Crystal  Space group  Case  Functional  Remark  Result
CuNaC<sub>2</sub>  #123  (110) slab, d<sub>slab</sub> = 7.9 Å  hybrid DFT (HSE06)  -  average nearest-neighbor distance ⟨d<sub>NN</sub>⟩ 1.756 Å; z<sub>max</sub> − z<sub>min</sub> of the slab's atomic positions 5.478 Å; shortest interatomic distance 1.239 Å
Ni<sub>3</sub>Co<sub>3</sub>W<sub>2</sub>  #155  (10-10) slab, d<sub>slab</sub> = 7.7 Å  DFT (r2SCAN)  doubtful  average nearest-neighbor distance ⟨d<sub>NN</sub>⟩ 2.386 Å; z<sub>max</sub> − z<sub>min</sub> of the slab's atomic positions 6.640 Å; shortest interatomic distance 2.313 Å
Ti5Co3Al2  P4/mmm  (110) surface, 8.1 Å film  DFT (r2SCAN)  doubtful  average nearest-neighbor distance ⟨d<sub>NN</sub>⟩ 2.569 Å; z<sub>max</sub> − z<sub>min</sub> of the slab's atomic positions 6.460 Å; shortest interatomic distance 2.396 Å
SiC  #160  atomically thin sheet, 2L  rVV10  -  average nearest-neighbor distance ⟨d<sub>NN</sub>⟩ 1.790 Å; distance between the outermost atomic planes 3.579 Å; mean interlayer spacing ⟨d⟩ 3.572 Å
AlZn<sub>2</sub>PdY<sub>4</sub>  #166  (10-10) slab, d<sub>slab</sub> = 4.3 Å  DFT (r2SCAN)  -  average nearest-neighbor distance ⟨d<sub>NN</sub>⟩ 2.870 Å; z<sub>max</sub> − z<sub>min</sub> of the slab's atomic positions 3.411 Å; shortest interatomic distance 2.726 Å
wolframite-type TaGaO<sub>4</sub>  #13  (010) slab, d<sub>slab</sub> = 5.6 Å  hybrid DFT (HSE06)  -  average nearest-neighbor distance ⟨d<sub>NN</sub>⟩ 1.863 Å; z<sub>max</sub> − z<sub>min</sub> of the slab's atomic positions 4.323 Å; shortest interatomic distance 1.846 Å
MoNb<sub>11</sub>  #65  (010) slab, d<sub>slab</sub> = 13.8 Å  DFT (r2SCAN)  -  average nearest-neighbor distance ⟨d<sub>NN</sub>⟩ 2.779 Å; z<sub>max</sub> − z<sub>min</sub> of the slab's atomic positions 11.52 Å; shortest interatomic distance 2.720 Å
In<sub>5</sub>Ir<sub>2</sub>  #15  (001) slab, d<sub>slab</sub> = 11.4 Å  DFT (r2SCAN)  -  average nearest-neighbor distance ⟨d<sub>NN</sub>⟩ 2.651 Å; z<sub>max</sub> − z<sub>min</sub> of the slab's atomic positions 11.03 Å; shortest interatomic distance 2.517 Å
Bi<sub>2</sub>Mg<sub>6</sub>N  #225  (111) slab, d<sub>slab</sub> = 20.8 Å  DFT (r2SCAN)  -  average nearest-neighbor distance ⟨d<sub>NN</sub>⟩ 2.403 Å; z<sub>max</sub> − z<sub>min</sub> of the slab's atomic positions 18.58 Å; shortest interatomic distance 2.155 Å
SnGeIn<sub>4</sub>Te<sub>8</sub>  #12  atomically thin sheet, 2L  r2SCAN+rVV10  -  average nearest-neighbor distance ⟨d<sub>NN</sub>⟩ 2.842 Å; distance between the outermost atomic planes 24.47 Å; mean interlayer spacing ⟨d⟩ 13.85 Å
Ti<sub>5</sub>Si  #155  (10-10) slab, d<sub>slab</sub> = 5.7 Å  DFT (r2SCAN)  -  average nearest-neighbor distance ⟨d<sub>NN</sub>⟩ 2.653 Å; z<sub>max</sub> − z<sub>min</sub> of the slab's atomic positions 4.492 Å; shortest interatomic distance 2.595 Å
RuV<sub>3</sub>Zr<sub>2</sub>  #194  (10-10) slab, d<sub>slab</sub> = 9.0 Å  DFT (r2SCAN)  -  average nearest-neighbor distance ⟨d<sub>NN</sub>⟩ 2.636 Å; z<sub>max</sub> − z<sub>min</sub> of the slab's atomic positions 7.463 Å; shortest interatomic distance 2.450 Å
Mg3RhCu2In3  P-62m  (10-10) surface, 6.6 Å film  DFT (r2SCAN)  -  average nearest-neighbor distance ⟨d<sub>NN</sub>⟩ 2.664 Å; z<sub>max</sub> − z<sub>min</sub> of the slab's atomic positions 5.199 Å; shortest interatomic distance 2.599 Å
MnMg<sub>2</sub>I<sub>6</sub>  #162  atomically thin sheet, 2L  r2SCAN+rVV10  -  average nearest-neighbor distance ⟨d<sub>NN</sub>⟩ 2.909 Å; distance between the outermost atomic planes 10.22 Å; mean interlayer spacing ⟨d⟩ 6.884 Å
Ag<sub>2</sub>Pd<sub>5</sub>Sc  #139  (100) slab, d<sub>slab</sub> = 6.0 Å  DFT (r2SCAN)  -  average nearest-neighbor distance ⟨d<sub>NN</sub>⟩ 2.739 Å; z<sub>max</sub> − z<sub>min</sub> of the slab's atomic positions 4.160 Å; shortest interatomic distance 2.685 Å
Mo<sub>8</sub>WNb<sub>2</sub>  #12  (001) slab, d<sub>slab</sub> = 6.8 Å  DFT (r2SCAN)  -  average nearest-neighbor distance ⟨d<sub>NN</sub>⟩ 2.598 Å; z<sub>max</sub> − z<sub>min</sub> of the slab's atomic positions 5.747 Å; shortest interatomic distance 2.524 Å